Computed values

Crystal  Functional  Remark  Result
Sn/Au(111) (single adatom, B step, triangular microfacet)  r2SCAN+rVV10  this method missed its lab check on barriers  upper-terrace diffusion barrier (hopping) 0.086 eV; barrier to adatom hopping along the ascending step edge, on the lower terrace side 0.323 eV; downhill hopping barrier across the step, from the upper edge 0.437 eV; ES barrier for descent by hopping, E_saddle(step) − E_saddle(terrace) 0.319 eV; descent saddle-point energy for the exchange mechanism, relative to the upper-edge adsorption site 0.080 eV; additional step-edge barrier for exchange descent, taken as descent saddle energy minus terrace saddle energy -0.038 eV
Au/Zn(0001) (single adatom, B step, triangular microfacet)  DFT-PBEsol  the same calculation in r2SCAN+rVV10 missed its lab check on barriers; the adatom is metastable, as it's lower once it enters or rearranges the surface  upper-terrace diffusion barrier (hopping) 0.026 eV; barrier to adatom hopping along the ascending step edge, on the lower terrace side 0.372 eV; downhill hopping barrier across the step, from the upper edge 0.090 eV; ES barrier for descent by hopping, E_saddle(step) − E_saddle(terrace) -0.134 eV; descent saddle-point energy for the exchange mechanism, relative to the upper-edge adsorption site 0.018 eV; additional step-edge barrier for exchange descent, taken as descent saddle energy minus terrace saddle energy -0.206 eV
Bi/Rh(111) (single adatom, B step, triangular microfacet)  r2SCAN+rVV10  this method missed its lab check on barriers; the slab's magnetism may be an artefact  upper-terrace diffusion barrier (hopping) 0.200 eV; barrier to adatom hopping along the ascending step edge, on the lower terrace side 0.561 eV; downhill hopping barrier across the step, from the upper edge 0.677 eV; ES barrier for descent by hopping, E_saddle(step) − E_saddle(terrace) 0.611 eV; descent saddle-point energy for the exchange mechanism, relative to the upper-edge adsorption site 0.550 eV; additional step-edge barrier for exchange descent, taken as descent saddle energy minus terrace saddle energy 0.483 eV
single Rh adatom at a close-packed step of Nb(110)  DFT-PBEsol  the same calculation in r2SCAN+rVV10 missed its lab check on barriers  upper-terrace diffusion barrier (hopping) 0.469 eV; barrier to adatom hopping along the ascending step edge, on the lower terrace side 0.482 eV; downhill hopping barrier across the step, from the upper edge 1.347 eV; ES barrier for descent by hopping, E_saddle(step) − E_saddle(terrace) 0.948 eV; descent saddle-point energy for the exchange mechanism, relative to the upper-edge adsorption site 0.538 eV; additional step-edge barrier for exchange descent, taken as descent saddle energy minus terrace saddle energy 0.139 eV
single manganese adatom at an A-type step, with its square microfacet, on Al(111)  r2SCAN+rVV10  this method missed its lab check on barriers; the adatom is metastable, as it's lower once it enters or rearranges the surface  upper-terrace diffusion barrier (hopping) 0.025 eV; barrier to adatom hopping along the ascending step edge, on the lower terrace side 0.399 eV; downhill hopping barrier across the step, from the upper edge 0.385 eV; ES barrier for descent by hopping, E_saddle(step) − E_saddle(terrace) 0.283 eV; descent saddle-point energy for the exchange mechanism, relative to the upper-edge adsorption site 0.021 eV; additional step-edge barrier for exchange descent, taken as descent saddle energy minus terrace saddle energy -0.080 eV
a single Cr adatom at an A step (with a square microfacet) of Ru(0001)  DFT-PBEsol  the same calculation in r2SCAN+rVV10 missed its lab check on barriers; functionals disagree on its spin  upper-terrace diffusion barrier (hopping) 0.414 eV; barrier to adatom hopping along the ascending step edge, on the lower terrace side 0.710 eV; downhill hopping barrier across the step, from the upper edge 0.650 eV; ES barrier for descent by hopping, E_saddle(step) − E_saddle(terrace) 0.491 eV; descent saddle-point energy for the exchange mechanism, relative to the upper-edge adsorption site 0.451 eV; additional step-edge barrier for exchange descent, taken as descent saddle energy minus terrace saddle energy 0.292 eV
single Mo adatom at a close-packed step of Ag(100)  RPBE  the same calculation in r2SCAN+rVV10 missed its lab check on barriers; the adatom is metastable, as it's lower once it enters or rearranges the surface  upper-terrace diffusion barrier (hopping) 0.441 eV; barrier to adatom hopping along the ascending step edge, on the lower terrace side 0.282 eV; downhill hopping barrier across the step, from the upper edge 0.612 eV; ES barrier for descent by hopping, E_saddle(step) − E_saddle(terrace) 0.203 eV; descent saddle-point energy for the exchange mechanism, relative to the upper-edge adsorption site 0.301 eV; additional step-edge barrier for exchange descent, taken as descent saddle energy minus terrace saddle energy -0.108 eV
single Mg adatom at a close-packed step of Pt(100)  RPBE  the same calculation in r2SCAN+rVV10 missed its lab check on barriers  upper-terrace diffusion barrier (hopping) 0.719 eV; barrier to adatom hopping along the ascending step edge, on the lower terrace side 0.432 eV; downhill hopping barrier across the step, from the upper edge 0.829 eV; ES barrier for descent by hopping, E_saddle(step) − E_saddle(terrace) 0.222 eV; descent saddle-point energy for the exchange mechanism, relative to the upper-edge adsorption site 0.874 eV; additional step-edge barrier for exchange descent, taken as descent saddle energy minus terrace saddle energy 0.266 eV
single platinum adatom at an A-type step, with its square microfacet, on Mg(0001)  r2SCAN+rVV10  this method missed its lab check on barriers; the adatom is metastable, as it's lower once it enters or rearranges the surface; it may sink or react before it hops  upper-terrace diffusion barrier (hopping) 0.258 eV; barrier to adatom hopping along the ascending step edge, on the lower terrace side 0.910 eV
a single Ta adatom at a B step (with a triangular microfacet) of Re(0001)  DFT-PBEsol  the same calculation in r2SCAN+rVV10 missed its lab check on barriers  upper-terrace diffusion barrier (hopping) 0.270 eV; barrier to adatom hopping along the ascending step edge, on the lower terrace side 0.338 eV; downhill hopping barrier across the step, from the upper edge 1.621 eV; ES barrier for descent by hopping, E_saddle(step) − E_saddle(terrace) 1.395 eV; descent saddle-point energy for the exchange mechanism, relative to the upper-edge adsorption site 0.932 eV; additional step-edge barrier for exchange descent, taken as descent saddle energy minus terrace saddle energy 0.706 eV